First-principles data

Cu at the Σ3 (112)[1-10] symmetric tilt grain boundary in bcc Ta, substituting for Ta 3.4 Å from the boundary plane, one solute atom per 0.80 nm² by DFT (r2SCAN) (remark: this method missed its lab check) => E_seg relative to a substitutional site in bulk Ta (negative if bound) 0.09 eV